Within r2SCAN+rVV10 with HSE06 band edges, a CaI2 (0001) (P-3m1)/SrCaGe (100) (Pnma) stack is found to have a valence band offset of CaI2 with respect to SrCaGe of -3.80 eV and a conduction band offset of CaI2 with respect to SrCaGe of -0.375 eV. Within r2SCAN+rVV10 with HSE06 band edges, P4/nmm LaOF(001) on P4/nmm LaOCl(001) is found to have a valence band offset of LaOF with respect to LaOCl of -0.0297 eV and a conduction band offset of LaOF with respect to LaOCl of 0.762 eV. Within r2SCAN+rVV10 with HSE06 band edges, an Ar (100) (Fm-3m)/C (100) (Fd-3m) stack is found to have a valence band offset of Ar with respect to C of -4.86 eV and a conduction band offset of Ar with respect to C of 0.249 eV. Within r2SCAN+rVV10 with HSE06 band edges, a ZnS (110) (F-43m)/LuNbO4 (010) (C2/c) stack is found to have a valence band offset of ZnS with respect to LuNbO4 of 2.51 eV and a conduction band offset of ZnS with respect to LuNbO4 of 0.706 eV. Fm-3m KBr(100) on I4/mmm Li2CN2(213), fit 2 was studied in r2SCAN+rVV10 with HSE06 band edges, where its valence band offset of KBr with respect to Li2CN2 equals -0.998 eV and its conduction band offset of KBr with respect to Li2CN2 equals -0.400 eV. Within r2SCAN+rVV10 with HSE06 band edges, a Sr2Ta2O7 (010) (Cmcm)/SrTiO3 (110) (Pm-3m) stack is found to have a valence band offset of Sr2Ta2O7 with respect to SrTiO3 of -0.747 eV and a conduction band offset of Sr2Ta2O7 with respect to SrTiO3 of 0.275 eV. Within r2SCAN+rVV10 with HSE06 band edges, P-3m1 MgBr2(0001) on Pnma ThS2(011), fit 2 is found to have a valence band offset of MgBr2 with respect to ThS2 of -1.85 eV and a conduction band offset of MgBr2 with respect to ThS2 of 1.96 eV. P63/mmc GaS(0001) on R-3m KErS2(0001) was studied in r2SCAN+rVV10 with HSE06 band edges (remark: 4f levels left out), where its valence band offset of GaS with respect to KErS2 equals -1.77 eV and its conduction band offset of GaS with respect to KErS2 equals -2.69 eV. Within r2SCAN+rVV10 with HSE06 band edges, a ZnO (10-10) (P63mc)/ZnF2 (110) (P42/mnm) stack is found to have a valence band offset of ZnO with respect to ZnF2 of 2.26 eV and a conduction band offset of ZnO with respect to ZnF2 of -1.37 eV. a CaS (100) (Fm-3m)/AlSb (100) (F-43m) stack was studied in r2SCAN+rVV10 with HSE06 band edges, where its valence band offset of CaS with respect to AlSb equals -1.99 eV and its conduction band offset of CaS with respect to AlSb equals -0.153 eV. Within r2SCAN+rVV10 with HSE06 band edges, a MgO (100) (Fm-3m)/Ba3P4 (010) (Fdd2) stack, coincidence cell 2 is found to have a valence band offset of MgO with respect to Ba3P4 of -3.09 eV and a conduction band offset of MgO with respect to Ba3P4 of 2.53 eV. an YScO3 (110) (Pnma)/YTaO4 (001) (P2/c) stack was studied in r2SCAN+rVV10 with HSE06 band edges, where its valence band offset of YScO3 with respect to YTaO4 equals 0.270 eV and its conduction band offset of YScO3 with respect to YTaO4 equals 0.941 eV. Within r2SCAN+rVV10 with HSE06 band edges, a Si2N2O (110) (Cmc21)/Zn2PN3 (100) (Cmc21) stack is found to have a valence band offset of Si2N2O with respect to Zn2PN3 of -0.829 eV and a conduction band offset of Si2N2O with respect to Zn2PN3 of 1.61 eV. Within r2SCAN+rVV10 with HSE06 band edges, a SiC2N4 (111) (Pn-3m)/SrMg2N2 (0001) (P-3m1) stack is found to have a valence band offset of SiC2N4 with respect to SrMg2N2 of -2.41 eV and a conduction band offset of SiC2N4 with respect to SrMg2N2 of 0.211 eV. a RbI (110) (Fm-3m)/Rb2ZnCl4 (010) (Pnma) stack was studied in r2SCAN+rVV10 with HSE06 band edges, where its valence band offset of RbI with respect to Rb2ZnCl4 equals 1.91 eV and its conduction band offset of RbI with respect to Rb2ZnCl4 equals 0.548 eV. Within r2SCAN+rVV10 with HSE06 band edges, a Ga2O3 (100) (C2/m)/ZrSiO4 (110) (I41/amd) stack is found to have a valence band offset of Ga2O3 with respect to ZrSiO4 of 1.11 eV and a conduction band offset of Ga2O3 with respect to ZrSiO4 of -1.21 eV. a BaTiO3 (100) (P4mm)/CdS (110) (F-43m) stack was studied in r2SCAN+rVV10 with HSE06 band edges, where its valence band offset of BaTiO3 with respect to CdS equals -1.43 eV and its conduction band offset of BaTiO3 with respect to CdS equals -0.259 eV. a NaCl (100) (Fm-3m)/Cu3TaSe4 (100) (P-43m) stack was studied in r2SCAN+rVV10 with HSE06 band edges, where its valence band offset of NaCl with respect to Cu3TaSe4 equals -2.77 eV and its conduction band offset of NaCl with respect to Cu3TaSe4 equals 1.52 eV. a MgI2 (0001) (P-3m1)/Ag2BaSnS4 (100) (I222) stack was studied in r2SCAN+rVV10 with HSE06 band edges, where its valence band offset of MgI2 with respect to Ag2BaSnS4 equals -1.60 eV and its conduction band offset of MgI2 with respect to Ag2BaSnS4 equals 1.22 eV. Within r2SCAN+rVV10 with HSE06 band edges, a LiBr (100) (Fm-3m)/Cu3NbS4 (100) (P-43m) stack is found to have a valence band offset of LiBr with respect to Cu3NbS4 of -1.27 eV and a conduction band offset of LiBr with respect to Cu3NbS4 of 2.29 eV. Within r2SCAN+rVV10 with HSE06 band edges, Fm-3m CdF2(111) on R-3 NaBiO3(0001) is found to have a valence band offset of CdF2 with respect to NaBiO3 of -2.40 eV and a conduction band offset of CdF2 with respect to NaBiO3 of 0.194 eV. Cmc21 Zn2PN3(100) on R3m InGaZnO4(11-20) was studied in r2SCAN+rVV10 with HSE06 band edges, where its valence band offset of Zn2PN3 with respect to InGaZnO4 equals 1.36 eV and its conduction band offset of Zn2PN3 with respect to InGaZnO4 equals 2.58 eV. a KMgF3 (100) (Pm-3m)/MoS2 (0001) (P63/mmc) stack was studied in r2SCAN+rVV10 with HSE06 band edges, where its valence band offset of KMgF3 with respect to MoS2 equals -3.36 eV and its conduction band offset of KMgF3 with respect to MoS2 equals 4.99 eV. P4/nmm BaHI(001) on P3221 SiO2(10-11), fit 2 was studied in r2SCAN+rVV10 with HSE06 band edges, where its valence band offset of BaHI with respect to SiO2 equals 3.33 eV and its conduction band offset of BaHI with respect to SiO2 equals -1.05 eV. a CuCl (110) (F-43m)/CuAlS2 (110) (I-42d) stack was studied in r2SCAN+rVV10 with HSE06 band edges, where its valence band offset of CuCl with respect to CuAlS2 equals 0.00898 eV and its conduction band offset of CuCl with respect to CuAlS2 equals -0.763 eV. Within r2SCAN+rVV10 with HSE06 band edges, a RbCl (100) (Fm-3m)/BaS (100) (Fm-3m) stack is found to have a valence band offset of RbCl with respect to BaS of -2.56 eV and a conduction band offset of RbCl with respect to BaS of 0.667 eV. Fm-3m NaCl(100) on Fm-3m HfO2(110) was studied in r2SCAN+rVV10 with HSE06 band edges, where its valence band offset of NaCl with respect to HfO2 equals -1.28 eV and its conduction band offset of NaCl with respect to HfO2 equals -0.0314 eV. Within r2SCAN+rVV10 with HSE06 band edges, Pm-3m KMgF3(110) on P42/mnm SnO2(100) is found to have a valence band offset of KMgF3 with respect to SnO2 of -2.29 eV and a conduction band offset of KMgF3 with respect to SnO2 of 4.66 eV. an YScO3 (110) (Pnma)/AlGaN2 (100) (Pmc21) [wurtzite (11-20)] stack was studied in r2SCAN+rVV10 with HSE06 band edges, where its valence band offset of YScO3 with respect to AlGaN2 equals -1.21 eV and its conduction band offset of YScO3 with respect to AlGaN2 equals 0.703 eV. Within r2SCAN+rVV10 with HSE06 band edges, a LiCl (100) (Fm-3m)/InGaAs2 (001) (P-4m2) [zincblende (100)] stack is found to have a valence band offset of LiCl with respect to InGaAs2 of -3.88 eV and a conduction band offset of LiCl with respect to InGaAs2 of 3.46 eV. Within r2SCAN+rVV10 with HSE06 band edges, a BaTiSi3O9 (0001) (P-6c2)/MoSe2 (0001) (P63/mmc) stack is found to have a valence band offset of BaTiSi3O9 with respect to MoSe2 of -2.55 eV and a conduction band offset of BaTiSi3O9 with respect to MoSe2 of 1.12 eV. Within r2SCAN+rVV10 with HSE06 band edges, P63mc CdS(10-10) on Pnma Ca2GeO4(101) is found to have a valence band offset of CdS with respect to Ca2GeO4 of 1.49 eV and a conduction band offset of CdS with respect to Ca2GeO4 of -1.77 eV.